DFT results

Task: estimate the transition-state theory on CCSD(T)//PBE0-D3(BJ) result for the gas-phase reaction B(OMe)3 + NH3 → B(NH2)(OMe)2 + MeOH (remark: not checked against measurements; the barrier from the reactants' complex may be much higher).
Answer: log10 of the rate per molecule in s⁻¹ under 100 Pa of the co-reactant (200 °C) -9.7, log10 of the rate per molecule in s⁻¹ under 100 Pa of the co-reactant (300 °C) -7.5 and log10 of the rate per molecule in s⁻¹ under 100 Pa of the co-reactant (400 °C) -6.0

Task: estimate the HSE06 on r²SCAN geometries result for a Zn atom (bonded to 5 O at 2.00 to 2.12 Å) in amorphous InGaZnO$_{4}$ quenched at 3 K/ps (defect-free, melt-quenched sample 1) (remark: such values missed their lab check; a learned potential made the glass; the sign means little, as η is near 1).
Answer: quadrupole coupling C_Q of ⁶⁷Zn -14.2 MHz

Task: estimate the r²SCAN + a Boltzmann size-effect model result for monoclinic AuAl in No. 11 (single-crystalline, (110) top surface, in-plane current with I ⟂ [001], specularity parameter p = 0 at all surfaces) (remark: not checked against measurements; its bulk resistivity comes from a calculation that missed its lab check).
Answer: square-wire resistivity at 295 K (5 nm wide) 56.7 μΩ cm, square-wire resistivity at 295 K (10 nm wide) 36.5 μΩ cm and square-wire resistivity at 295 K (20 nm wide) 26.5 μΩ cm

Q: What does ωB97M-V/C-PCM//B3LYP-D4 give for the breaking of the Ge-Si bond in a cluster model of SiGe, Ge(SiH$_{3}$)(OH)$_{2}$-SiH$_{3}$, on reaction with F⁻ in the aqueous phase (3 additional explicit H₂O, etchant at 1 mol L⁻¹, associative reaction path) (remark: this method missed its lab check; ωB97M-V's barriers for Ge and SiGe are far above those from measured etch rates)?
A: The Gibbs energy barrier at 25 °C (largest rise from the reactants or any minimum reached first) is 113.2 kJ/mol and the log10 of the Eyring rate per bond in s⁻¹ (25 °C, 1 mol/L of etchant) is -7.0.

Q: What does r²SCAN+rVV10 give for the reaction HfCp(OMe)3 → Hf(C5H5)(OMe)2* + OMe* (HfCp(OMe)3 = (cyclopentadienyl)trimethoxohafnium) on clean (0001) surface of ruthenium (1.01 nm² supercell)?
A: The Hf-O distance at the transition state (a bond that the reaction breaks) is 3.42 Å and the lower bound on the transition state's imaginary frequency is 108 cm-1.

Task: estimate the rev-vdW-DF2 result for F* on Al/Ir-terminated IrAl(110).
Answer: shortest bond from adsorbate F to surface Al 1.69 Å

Q: What does r²SCAN+rVV10 give for PCl$_{3}$ on the bare rhodium (111) surface (non-dissociative adsorption, θ = 1.01 nm⁻²) (remark: this method missed its lab check; at best metastable, as a reacted form is lower in r2SCAN+rVV10)?
A: The adsorption energy (negative if bound) is -2.37 eV.

Q: What does PBE0-D3(BJ)//ωB97X-D3(BJ) give for the gas-phase dissociation FeCp2 → FeCp + Cp (remark: not checked against measurements; a ground state's spin is unsure)?
A: The bond dissociation energy at 0 K is 3.86 eV.

Q: What does DFT-r2SCAN give for an In atom (bonded to 5 O; to 6 O without the defect; 3.79 Å from the defect) at interstitial H (charge -1; as a hydroxyl; nearest metals Zn at 2.5 Å, Zn at 2.6 Å, In at 2.6 Å, In at 2.6 Å and In at 2.8 Å) in amorphous InZnO_x (In/Zn = 2/1) (remark: not checked against measurements; a learned potential made the glass; it may ionize in a larger cell; metals trap two of the electrons, and in HSE06 such forms are almost never as stable as charge +1; includes a lasting rearrangement of the glass; without the cell's charged background, about 0.2 eV higher per unit of positive charge; with the core hole its sign may differ)?
A: The initial-state In 1s binding-energy shift (relative to its element's mean in the defect-free film) is -0.18 eV and the initial-state In 1s binding-energy shift (relative to the same atom without the defect) is -0.30 eV.

Q: What does LAK + Landauer transport give for Si-for-Ni substitution at the (011) twin boundary of MnP-structure NiSi (1.51 at/nm² of solute) (remark: the same calculation in r2SCAN missed its lab check on pure metals' clean boundaries; may not be converged)?
A: The specific resistance added to the clean boundary's is -0.050 fΩ m², the specific resistance is 1.84 fΩ m², the mean electron reflection probability is 50.7 % and the Landauer conductance per area is 0.2758 ×10¹⁵ S/m².

Q: What does transition-state theory on rev-vdW-DF2//r²SCAN+rVV10 give for tetrakis(dimethylamido)hafnium adsorbed on a full inhibitor layer of butanal (bound by butanal → C4H7O* + H*; 3.8 per nm²), less one molecule per cell, on clean C54-TiSi$_{2}$(001) surface (1.57 nm² supercell) (remark: not checked against measurements; the inhibitors move aside, over an unknown barrier; the slab has a lower form; with estimated vibrations)?
A: The Arrhenius activation energy of molecular desorption (250 °C) is 0.90 eV, the log10 of the rate constant of molecular desorption in s⁻¹ (150 °C) is 8.4, the log10 of the rate constant of molecular desorption in s⁻¹ (250 °C) is 10.5 and the log10 of the rate constant of molecular desorption in s⁻¹ (350 °C) is 11.8.

Q: What does CCSD(T)//ωB97X-D3(BJ) give for dissociative ionization of gaseous SbH by electron impact to give Sb + H⁺ + 2 e⁻ (remark: not checked against measurements)?
A: The thermochemical threshold energy at 0 K is 16.01 eV.

Task: estimate the ωB97M-V//ωB97X-D3(BJ) result for dissociative attachment (e + AsO → As + O⁻, gas phase) (remark: not checked against measurements).
Answer: thermochemical threshold energy at 0 K 3.39 eV

Task: estimate the r²SCAN-D4/SMD//B3LYP-D4 result for the aqueous cleavage of the Ge-F bond of Ge(OH)3-F by OH⁻ (3 further explicit waters, etchant at 1 mol/L, associative path) (remark: this method missed its lab check).
Answer: Gibbs energy of the reactant complex relative to the separated reactants (25 °C) -25.5 kJ/mol, Gibbs energy of the first transition state relative to the separated reactants (Ge-O forms and 2 H transfers, 25 °C) -3.7 kJ/mol, Gibbs energy of the intermediate relative to the separated reactants (adduct, 25 °C) -54.8 kJ/mol, Gibbs energy of the second transition state relative to the separated reactants (Ge-F breaks, 25 °C) -36.8 kJ/mol and Gibbs energy of the product complex relative to the separated reactants (25 °C) -52.7 kJ/mol

Q: What does r²SCAN+rVV10 give for a free-standing (110) slab of tetragonal (P42/nmc) HfO$_{2}$ with 6 cation layers (hkl in the 3.6 × 3.6 × 5.2 Å cell setting, 1 HCl/26 Å² adsorbed on each face) (remark: not checked against measurements)?
A: The energy of the crystal that it was cut from relative to the bulk monoclinic (P21/c) phase is 127.8 meV per cation.

Q: What does r²SCAN-D4//ωB97X-D3(BJ) give for the gas-phase reaction HCl + Si(NH2)(OSiH3)3 → NH3 + SiCl(OSiH3)3 (second reactant: a molecular model of an amino group on oxide; surface modeled: silicon oxynitride) (remark: not checked against measurements)?
A: The reaction enthalpy at 298 K is -31.8 kJ/mol.

Task: estimate the r²SCAN+rVV10//rev-vdW-DF2 result for AlH(CH$_{3}$)* dissociation into AlH* and CH$_{3}$* on the Al/Rh-terminated RhAl(110) surface (remark: the same calculation in rev-vdW-DF2 missed its lab check; a bond is so stretched that an adsorbate may be little more than its pieces; the barrier may be far too high, as the path may not begin at the reactant's lowest pose).
Answer: activation barrier from the adsorbed reactant 1.47 eV

Q: What does LAK on r²SCAN geometries give for an O atom (bonded to 1 In, 1 Ga and 2 Zn; 2.64 Å from the defect) at an O vacancy holding two H (charge +2; as one H on metal and a hydroxyl; the missing O was bonded to 1 In and 3 Zn; nearest metals Zn at 1.7 Å, Zn at 2.2 Å, Zn at 2.2 Å, In at 2.5 Å and Zn at 3.0 Å) in a-In–Ga–Zn–O with cation ratio In:Ga:Zn = 2:1:3 (remark: such values missed their lab check; a learned potential made the glass)?
A: The quadrupole coupling C_Q of ¹⁷O is 3.14 MHz.

Task: estimate the ωB97M-V//ωB97X-D3(BJ) result for gaseous SiMeCl3 (name: trichloro(methyl)silane).
Answer: change in the cation's energy on relaxing from the neutral's geometry -0.77 eV

Task: estimate the CCSD(T)//ωB97X-D3(BJ) result for the gas-phase reaction HCl + SiH(NH2)3 → H2 + SiCl(NH2)3 (second reactant: a molecular model of a hydride on nitride; surface modeled: silicon nitride) (remark: not checked against measurements).
Answer: activation enthalpy at 298 K (from separated reactants, singlet path) 97.4 kJ/mol

Task: estimate the DFT-r2SCAN result for an In atom (neighbours O at 2.10, 2.13, 2.18, 2.34 and 2.46 Å; H at 1.92 Å; nearest metal In at 3.07 Å; 1.92 Å from the defect) at an O vacancy holding two H (charge +2; as one H on metal and a hydroxyl; the missing O was bonded to 2 In and 2 Zn; nearest metals In at 2.2 Å, In at 2.6 Å, Zn at 2.7 Å, Zn at 3.0 Å and In at 3.8 Å) in a-In–Ga–Zn–O with cation ratio In:Ga:Zn = 2:1:2 (remark: such values missed their lab check, which had only other elements; a learned potential made the glass; the structure isn't a minimum in HSE06).
Answer: quadrupole coupling C_Q of ¹¹⁵In -215 MHz and field-gradient asymmetry η 0.53

Task: estimate the ωB97X-D3(BJ) result for the transition state of the gas-phase ligand exchange SiHCl3 + Al(N(CH3)2)3 → SiCl3N(CH3)2 + AlH(N(CH3)2)2 (singlet reaction channel).
Answer: Al-H distance (forming bond) 2.11 Å and Al-H Mayer bond order (forming bond) 0.16

Q: What does ωB97M-V without VV10//ωB97X-D3(BJ) give for gaseous CoBr(CO)2 (name: bromodicarbonylcobalt)?
A: The dipole moment is 4.45 D.

Task: estimate the r²SCAN+rVV10 result for the polar Pca2₁ phase of HfO$_{2}$ with 6.25 cat.% Ce ((111)-oriented film, ε = -3% (biaxial), one Hf$_{30}$Ce$_{2}$O$_{64}$ special quasirandom structure, monodomain, x1 along the long cell axis, x3 along P referenced to fluorite).
Answer: clamped-ion piezoelectric constant e33 0.64 C/m², internal-strain part of the piezoelectric constant e33 -2.77 C/m² and clamped-ion elastic constant C33 483 GPa

Q: What does DFT-HSE06 give for polar orthorhombic (Pca21) Hf$_{0.25}$Zr$_{0.75}$O$_{2}$ with Ba on 6.25% of the cation sites and compensating vacancies on 3.12% of the O sites (zero stress, single Zr$_{23}$Hf$_{7}$Ba$_{2}$O$_{62}$ SQS, single domain, axis 1 ∥ long axis, axis 3 ∥ P (fluorite reference)) (remark: not checked against measurements)?
A: The piezoelectric constant d33 is -2.1 pm/V, the piezoelectric constant d31 is -4.0 pm/V, the piezoelectric constant d32 is -5.1 pm/V, the piezoelectric constant d15 is -9.1 pm/V, the piezoelectric constant d24 is 4.1 pm/V and the piezoelectric constant d33,f of a clamped film (along c) is -4.55 pm/V.

Task: estimate the DFT-r2SCAN result for an O atom (bonded to 2 Ga and 1 Zn; 3.89 Å from the defect) at an O vacancy holding one H (charge -1; as H on metal; the missing O was bonded to 3 Ga; nearest metals Ga at 1.4 Å, Ga at 1.6 Å, Ga at 2.2 Å, Ga at 3.4 Å and Zn at 3.4 Å) in amorphous GaZnO_x (Ga/Zn = 2/1) (remark: not checked against measurements; a learned potential made the glass; metals trap two of the electrons, and in HSE06 such forms are almost never as stable as charge +1; without the cell's charged background, about 0.2 eV higher per unit of positive charge; with the core hole its sign may differ).
Answer: initial-state O 1s binding-energy shift (relative to its element's mean in the defect-free film) 0.01 eV and initial-state O 1s binding-energy shift (relative to the same atom without the defect) -0.11 eV

Task: estimate the ωB97M-V//ωB97X-D3(BJ) result for the reaction YCl$_{3}$(NH$_{3}$)(g) + e⁻ → YCl$_{3}$⁻(g) + NH$_{3}$⁺(g) + e⁻ (remark: not checked against measurements).
Answer: thermochemical threshold energy at 0 K 10.13 eV

Task: estimate the r²SCAN+rVV10 result for a shorted capacitor of wurtzite Al0.75Sc0.25N (0001) between Ta-ended TaN(111) electrodes (8 cation planes thick, ordered alloy with zigzag chains of the rarer cation, rock-salt TaN strained to fit the film, abrupt single-domain model, at the interface that the polarization points toward) (remark: not checked against measurements; an electrode reconstructed).
Answer: distance from the film's outermost cations to the electrode's first plane 2.64 Å, buckling of the electrode's first plane 0.20 Å, Bader charge of the nearer half of the electrode -2.15 e/nm², mean Bader charge of the film's outermost N -2.26 e and greatest height of the film's N beyond its outermost cations -0.47 Å

Q: What does r²SCAN+rVV10 give for Ga-doped layered hexagonal Al$_{0.67}$Sc$_{0.33}$N (16.7% of cation sites, layers held flat) (relaxed lattice parameters and positions (zero stress), one Al$_{24}$Sc$_{16}$Ga$_{8}$N$_{48}$ SQS, no configurational averaging)?
A: The volume per cation site is 22.19 Å³ and the c/a ratio is 1.265.

Task: estimate the ωB97X-D3(BJ) result for the transition state for the gas-phase protolysis reaction NbF$_{5}$ + HCOOH → Nb(HCOO)F$_{4}$ + HF (singlet reaction channel).
Answer: Nb-F distance (breaking bond) 2.33 Å, Nb-F Mayer bond order (breaking bond) 0.29, H-O distance (breaking bond) 1.58 Å, H-O Mayer bond order (breaking bond) 0.08, Nb-O distance (forming bond) 2.13 Å and Nb-O Mayer bond order (forming bond) 0.85

Q: What does DFT-HSE06 give for the magnesium–vacancy complex (Mg$_{\mathrm{Zn}}$–V$_{\mathrm{Zn}}$) in wurtzite ZnO in No. 186 (charge +1, spin 3/2, about Cs symmetry, nucleus: Zn with 4 O at 1.94 to 2.01 Å, 3.97 Å from the atom with the most spin, mean of 2 alike) (remark: the isotropic part lacks core polarization)?
A: The principal ⁶⁷Zn hyperfine value (smallest in size) is -5.32 MHz, the principal ⁶⁷Zn hyperfine value (middle in size) is -5.80 MHz and the principal ⁶⁷Zn hyperfine value (largest in size) is -7.33 MHz.

Q: What does a collision-limit estimate on r²SCAN-D4//PBE0-D3(BJ) give for the gas-phase reaction TiH2 → TiH + H (remark: not checked against measurements)?
A: The log10 of an upper bound on the high-pressure rate constant in s⁻¹ (200 °C) is -12.3, the log10 of an upper bound on the high-pressure rate constant in s⁻¹ (300 °C) is -7.4 and the log10 of an upper bound on the high-pressure rate constant in s⁻¹ (400 °C) is -3.9.